DFT results

At the BEEF-vdW level, Ir substituting for Co in Heusler NbCo2Al (Fm-3m) (1 of 16 replaced) shows a density of states within about 0.4 eV of the Fermi level of 0.426 states/eV per atom, a spin polarisation near the Fermi level of 30.57 %, a net spin moment of the cell of 15.98 μB and a largest spin moment on one atom of 1.127 μB. At the DFT-LDA level, a neutral C interstitial in Ni3Fe (Cm) (32-atom cell) shows a density of states within about 0.4 eV of the Fermi level of 1.100 states/eV per atom, a spin polarisation near the Fermi level of -53.95 %, a net spin moment of the cell of 33.73 μB and a largest spin moment on one atom of 2.683 μB. According to r2SCAN meta-GGA, FeCo4Pd4Pt (Pmm2) has a density of states within about 0.4 eV of the Fermi level of 0.796 states/eV per atom, a spin polarisation near the Fermi level of -64.78 % and a largest spin moment on one atom of 3.221 μB. At the HSE06 hybrid DFT level, Bi substituting for Sn in Hf6MnSn2 (P-62m) (1 of 6 replaced) shows a density of states within about 0.4 eV of the Fermi level of 0.649 states/eV per atom. According to vdW-DF-C09, a neutral vacancy on the W sublattice (site 3 of 3) in W3VS7Te (P3m1) (36-atom simulation cell) has a density of states within about 0.4 eV of the Fermi level of 0.269 states/eV per atom, a spin polarisation near the Fermi level of -10.47 %, a net spin moment of the cell of 1.799 μB and a largest spin moment on one atom of 0.516 μB. At the DFT (PBEsol) level, RuO2 (P4_2/mnm) shows a density of states within about 0.4 eV of the Fermi level of 0.696 states/eV per atom. At the HSE06 hybrid DFT level, Sn substituting for Mg in MgLa2CBi (P4/mmm) (1 in 6) shows a density of states within about 0.4 eV of the Fermi level of 0.331 states/eV per atom. According to HSE06 hybrid DFT, Te substituting for Se (2-fold site) in a sheet of WSnS2Se2 (Te doping level: 25%) has a density of states within about 0.4 eV of the Fermi level of 0.256 states/eV per atom. At the r²SCAN+SOC level, L12 VRh3 shows a density of states within about 0.4 eV of the Fermi level of 0.673 states/eV per atom. According to r2SCAN meta-GGA, PdNi3GeSi3 (R3) (remark: doubtful: the average over energy may be far from the value at the Fermi level itself, and can even change the other way) has a density of states within about 0.4 eV of the Fermi level of 0.370 states/eV per atom. According to DFT-LDA, a neutral vacancy on the Hf sublattice (6-fold site) in Hf2Pd (Fd-3m) (24-atom simulation cell) has a density of states within about 0.4 eV of the Fermi level of 1.190 states/eV per atom. According to DFT (PBEsol), Cu substituting for Co in TaCoAl5 (P4/mmm) (1 in 4) has a density of states within about 0.4 eV of the Fermi level of 0.486 states/eV per atom.